Computed values

4H-SiC (P63mc) with a substitutional Ti concentration of 3.0×10²¹/cm³ (6.25% of C lattice sites), neutral dopant in a periodic supercell, quasi-cubic site with 4 Si neighbors, undoped r2SCAN lattice parameters, Cs site symmetry, without SOC by LAK on r2SCAN geometries (remark: not checked against measurements; the structure may be peculiar to so small a cell) => calculated mean energy of the second-lowest impurity band in the gap (above the valence band edge) 1.77 eV, calculated bottom of the second-lowest impurity band in the gap (above the valence band edge) 1.65 eV, calculated top of the second-lowest impurity band in the gap (above the valence band edge) 2.05 eV, filling of the second-lowest impurity band in the gap 100 %, share on Ti of the second-lowest impurity band in the gap 46 %, share on Ti's neighbors of the second-lowest impurity band in the gap 26 %